Computed values

Within DFT-r2SCAN, hexagonal Os$_{6}$GaB$_{3}$ (P$\bar{6}$m2) is found to have an average volume per atom of 12 Å^3/atom.